| Compound | Case | Functional | Remark | Isotropic ¹¹¹Cd hyperfine coupling a [MHz] | Axial ¹¹¹Cd hyperfine coupling b (A∥ = a + 2b) [MHz] |
|---|---|---|---|---|---|
| Si-I | substitutional cadmium (CdSi), charge -1, spin 1/2, about Cs symmetry, nucleus: Cd with 4 Si at 2.48 to 2.61 Å, part of the defect, 2.61 Å from the atom with the most spin | PBEsol on HSE06 geometries | sensitive to the k-mesh; the isotropic part lacks core polarization | 32.0 | -55.8 |